trigonal Cd2HgS2Se in P3m1 was studied in Stillinger-Weber (force field), where its C44 equals 29.06 GPa, its Poisson's ratio (Hill) equals 0.268, its aggregate compressional wave velocity VP equals 4.085 km s⁻¹, its transverse sound velocity vt of the polycrystalline aggregate equals 2.299 km s⁻¹ and its Debye temperature ΘD from the average sound velocity equals 257.4 K. rhombohedral RuFe3Si4 in R3 was studied in DFT (PBEsol), where its C44 equals 129.1 GPa.